BaVF5 (Pmma) was studied in PBE+U, where its E_f equals -3.68 eV atom⁻¹. Within DFT (PBEsol), BaCaHf2O6 (P4/mmm) (remark: doubtful: it includes the strain energy of another functional's geometry) is found to have an E_f of -3.37 eV atom⁻¹.